DFT results

Q: What does HSE06 give for the (110) surface of K2NaIrH6 (Fm-3m) (11.3 Å film)?
A: The specific surface energy is 0.44 J m-2.

Q: What does r2SCAN give for the neutral Va$_{Al}$ defect (site 2 of 5) in La$_{2}$GaAl$_{7}$ (P$\bar{4}$m2) (30-atom host supercell)?
A: The mean density of states in a window of roughly ±0.4 eV centred on E$_{F}$ is 0.439 states/eV per atom.

Q: What does r2SCAN give for the (11$\bar{2}$0) face of PdNi$_{5}$ (P$\bar{6}$m2) (3.8 Å thin film)?
A: The net magnetization is 0.75 Bohr magnetons per atom.

Task: estimate the PET-MAD-S 1.6 (machine-learned potential) result for Nb$_{3}$Ti$_{3}$Ge$_{2}$Si (P$\bar{6}$2m).
Answer: elastic stiffness constant C$_{44}$ 95.36 GPa, maximum zone-centre phonon frequency ω$_{max}$ of the modelled cell 455.5 cm⁻¹, isotropic Poisson ratio (VRH) 0.265, polycrystalline longitudinal sound velocity 6.348 km/s, transverse elastic wave velocity in the polycrystal 3.591 km/s and θ$_{D}$ from elastic constants 469.4 K

Q: What does HSE06 give for Cu2CoSnSe4 (I-42m)?
A: The computed largest E$_{g}$ near the Fermi energy is 1.187 eV, the computed energy of the lowest unoccupied state relative to the highest occupied state is 1.187 eV and the largest on-site spin moment is 2.579 Bohr magnetons.

Task: estimate the LDA result for the Li$_{Cu}$ defect in Ba$_{2}$CuZnO$_{4}$ (P4/mmm) (substitution level 1/4) (remark: doubtful: it includes the strain energy of another functional's geometry).
Answer: energy of substitution -2.27 eV

Q: What does optB88-vdW give for WMo$_{2}$Pt (Amm2)?
A: The mean density of states in a window of roughly ±0.4 eV centred on E$_{F}$ is 0.847 states/eV per atom.

Q: What does MACE-MPA-0 (machine-learned potential) give for the (100) face of NdCoSb$_{2}$ (P4/nmm) (4.3 Å thin film)?
A: The specific surface energy is 0.74 J m-2.

Q: What does r²SCAN+D3(BJ)-ATM+SOC give for the neutral Se$_{Sc}$ defect in YScSe$_{2}$ (P4/mmm) (32-atom cell, μ$_{i}$ = μ$_{i}$(pure element)) (remark: doubtful: it includes the strain energy of another functional's geometry)?
A: The defect formation energy is 0.58 eV.

Q: What does PBEsol give for a neutral Se vacancy (next to 1 Mn and 2 Pt) in a sheet of MnPt2Se6 (27-atom cell) (remark: doubtful)?
A: The CBM depth below vacuum is 5.03 eV.

Q: What does r2SCAN give for SrPdIn (P$\bar{6}$m2)?
A: The a-axis length is 4.638 Å and the lattice constant c is 4.421 Å.

Task: estimate the PET-MAD-S 1.6+D3(BJ) (machine-learned potential) result for SnGeTeS$_{3}$ (P1).
Answer: formation enthalpy -0.39 eV per atom